DFT results

- IrFe2Zr3 (110) surface in P4/mmm, 9.0 Å thick: HISS (remark: doubtful: it includes the strain energy of another functional's geometry) γ_surf 1.33 J m-2
- RhY2Si2 (010) surface in C2/m, 4.2 Å thick: WC (remark: doubtful: it includes the strain energy of another functional's geometry) γ_surf 1.83 J m-2
- silver astatide (AgAt) in F-43m, (110) face, 7.0 Å thick: HLE17 ionization potential 6.96 eV
- magnesium carbodiimide (MgCN2) in R-3m, Pt_Mg defect, substituted fraction x = 1/16: HSE06 hybrid DFT theoretical widest DOS gap near the Fermi level EF 3.132 eV, theoretical HOMO-LUMO gap 3.132 eV